## InGaZnO<sub>4</sub> (amorphous), O atom (bonded to 1 Ga and 2 Zn; 3.93 Å from the defect) at an O vacancy (charge +2; the missing O was bonded to 3 In and 1 Ga; nearest metals Ga at 2.1 Å, In at 2.3 Å, In at 2.4 Å, In at 2.5 Å and Zn at 3.1 Å)
r²SCAN results
remark: such values missed their lab check; a learned potential made the glass; includes a lasting rearrangement of the glass
¹⁷O quadrupolar coupling constant C_Q: -2.58 MHz
asymmetry parameter η of the electric field gradient tensor: 0.88